Simulation summary

DD-RSH-CAM predicts that Li on Al's site in Ga7AlAs8 (space group F-43m) (an ordered alloy) has a shortest Li–As bond length, q = -1 of 2.39 Å and a distance of the Li atom from the lattice site, charge -1 of 0.08 Å.